Simulation summary

At the r2SCAN level, Co5Pt2Pd (space group R3m) (ferromagnetically ordered) shows an average DOS within approximately ±0.4 eV of the Fermi level of 0.877 states/eV per atom, a degree of spin polarisation around E_F of -66.65 % and a maximum spin magnetic moment on a single atom of 2.056 Bohr magnetons.